1. product complex of the gas-phase abstraction Al(CH3CH(CH3)O)(CH3)2 + NH2 → Al(CH3C(CH3)O)(CH3)2 + NH3, total electron spin 1/2: r²SCAN-D4//ωB97X-D3(BJ) (remark: not checked against measurements) enthalpy at 298 K relative to the separated reactants -176.2 kJ/mol
2. pre-reactive complex in the gas-phase reaction of Ti(CH<sub>3</sub>)Cl<sub>3</sub> with CH<sub>3</sub>CH(CH<sub>3</sub>)OH forming Ti(CH<sub>3</sub>CH(CH<sub>3</sub>)O)Cl<sub>3</sub> and CH<sub>4</sub>, total electron spin 0: PBE0-D3(BJ)//ωB97X-D3(BJ) (remark: not checked against measurements) enthalpy at 298 K relative to the separated reactants -48.6 kJ/mol
3. reactant complex of the gas-phase abstraction MoH2(EtCp)2 + OH → MoH2(cyclo[C(CHCH3)CHCHCHCH])(EtCp) + H2O, total electron spin 1/2: PW6B95-D3(BJ)//ωB97X-D3(BJ) (remark: not checked against measurements) enthalpy at 298 K relative to the separated reactants -138.7 kJ/mol
4. reactant complex of the gas-phase reaction MoH2Cp2 + Si(OCH3)(OSiH3)3 → MoH(CH3O)Cp2 + SiH(OSiH3)3, singlet; second reactant: a molecular model of a methoxy group; surface modeled: silica: ωB97M-V//ωB97X-D3(BJ) (remark: not checked against measurements) enthalpy at 298 K relative to the separated reactants -34.7 kJ/mol
5. pre-reactive complex for the protonolysis reaction NiClI + HI → NiI<sub>2</sub> + HCl in the gas phase, spin triplet: PBE0-D3(BJ)//ωB97X-D3(BJ) (remark: not checked against measurements) enthalpy at 298 K relative to the separated reactants -44.5 kJ/mol
6. reactant complex of the gas-phase abstraction Si(CH3)3(N(CH3)2) + O → Si(CH3)3(N(CH2)(CH3)) + OH, spin triplet: PBE0-D3(BJ)//ωB97X-D3(BJ) (remark: not checked against measurements) enthalpy at 298 K relative to the separated reactants -40.8 kJ/mol
7. reactant complex of the gas-phase insertion Ti(N(CH3)2)2Cl2 + SiF2 → Ti(N(CH3)2)2(SiClF2)Cl, total electron spin 0: PW6B95-D3(BJ)//ωB97X-D3(BJ) (remark: not checked against measurements) enthalpy at 298 K relative to the separated reactants -38.9 kJ/mol
8. pre-reaction complex of the gas-phase protolysis PtCl₂(CO)₂ + CH₃C(O)OH → Pt(CH₃C(O)O)Cl(CO)₂ + HCl, multiplicity = 1: PBE0-D3(BJ)//ωB97X-D3(BJ) (remark: not checked against measurements) enthalpy at 298 K relative to the separated reactants -36.9 kJ/mol
9. the product complex of the gas-phase ligand exchange MoF5 + Al(N(CH3)2)3 → Mo(N(CH3)2)F4 + Al(N(CH3)2)2F, doublet: r²SCAN-D4//ωB97X-D3(BJ) (remark: not checked against measurements) enthalpy at 298 K relative to the separated reactants -330.9 kJ/mol
10. product adduct in the gas-phase ligand-exchange reaction of InHF<sub>2</sub> with BH<sub>3</sub> to give InH<sub>2</sub>F and BH<sub>2</sub>F, total electron spin 0: PW6B95-D3(BJ)//ωB97X-D3(BJ) (remark: not checked against measurements) enthalpy at 298 K relative to the separated reactants -208.5 kJ/mol
11. intermediate of the gas-phase reaction Ru(C2H5)Cp(CO)2 + Si(OH)(CH3)(OSiH3)2 → Ru(OSi(CH3)(OSiH3)2)Cp(CO)2 + C2H6, singlet, in which the incoming O or N is bound to a CO's carbon, off the path; second reactant: a molecular model of a silanol beside a methyl; surface modeled: a low-k organosilicate: r²SCAN-D4//ωB97X-D3(BJ) (remark: not checked against measurements) enthalpy at 298 K relative to the separated reactants 52.9 kJ/mol
12. intermediate in the gas-phase protonolysis reaction RuCl₂(CO)₃ + N₂H₄ → Ru(NH₂NH)Cl(CO)₃ + HCl, on the singlet surface, old H-N bond retained and new Ru-N bond formed, other reacting bonds absent: r²SCAN-D4//ωB97X-D3(BJ) (remark: not checked against measurements) enthalpy at 298 K relative to the separated reactants -111.7 kJ/mol
13. intermediate in the gas-phase protonolysis reaction PtF<sub>6</sub> + HBr → PtBrF<sub>5</sub> + HF, triplet, whose only reacting bonds are the old Pt-F and the new H-F: PBE0-D3(BJ)//ωB97X-D3(BJ) (remark: not checked against measurements; strong spin-orbit coupling is left out) enthalpy at 298 K relative to the separated reactants -108.6 kJ/mol
14. pre-reactive complex in the gas-phase reaction of HfCl<sub>4</sub> with (CH<sub>3</sub>)<sub>3</sub>CNH<sub>2</sub> forming Hf((CH<sub>3</sub>)<sub>3</sub>CNH)Cl<sub>3</sub> and HCl, total electron spin 0: r²SCAN-D4//ωB97X-D3(BJ) (remark: not checked against measurements) enthalpy at 298 K relative to the separated reactants -93.9 kJ/mol
15. intermediate in the gas-phase ligand-exchange reaction RhCl₃ + GeH₄ → RhHCl₂ + GeH₃Cl, on the singlet surface, with no reacting bonds present except the existing Rh–Cl and the new Rh–H: ωB97M-V//ωB97X-D3(BJ) (remark: not checked against measurements; a ground state's spin is unsure) enthalpy at 298 K relative to the separated reactants -84.1 kJ/mol